First-principles data

r²SCAN predicts that Tb5Zn4Tl in No. 166 has a formation energy per atom of -0.4 eV/atom.
rev-vdW-DF2 predicts that ZrNb2Te6 in No. 162 has a formation energy per atom of -0.6 eV/atom.
GGA-PBEsol predicts that W5Si3 in I4/mcm has a formation energy per atom of -0.2 eV/atom. As measured, it has a formation enthalpy of -195 kJ/mol (tetragonal, 298 K).
r²SCAN predicts that La2IrCu3 in No. 69 has a formation energy per atom of -0.3 eV/atom.
r²SCAN predicts that Nb4N5 in I4/m has a formation energy per atom of -1.2 eV/atom.
r²SCAN predicts that MgCuSn in F-43m has a formation energy per atom of -0.2 eV/atom.
HSE gives AgCuZnSiTe4 in No. 7 a formation energy per atom of -0.3 eV/atom.
r²SCAN predicts that Sc16RuAl47 in No. 139 has a formation energy per atom of -0.5 eV/atom.
HSE06+D3 predicts that TiSnSe3 in No. 62 has a formation energy per atom of -0.9 eV/atom.
r2SCAN+rVV10 gives Y3GaO in No. 62 a formation energy per atom of -1.6 eV/atom.
r2SCAN+rVV10 gives Cs2HoF5 in No. 62 a formation energy per atom of -3.8 eV/atom.
r²SCAN predicts that Y4ZrRh5 in P4/mmm has a formation energy per atom of -0.9 eV/atom.
HSE gives La24MgTi7O48 in Cm a formation energy per atom of -3.4 eV/atom.
GGA-PBEsol predicts that PdSc7Hf16N16 in No. 69 has a formation energy per atom of -1.5 eV/atom.
r²SCAN gives TiMnPt2 in P4/mmm a formation energy per atom of -0.9 eV/atom.
r²SCAN predicts that Er2Rh2Al in No. 71 has a formation energy per atom of -1.0 eV/atom.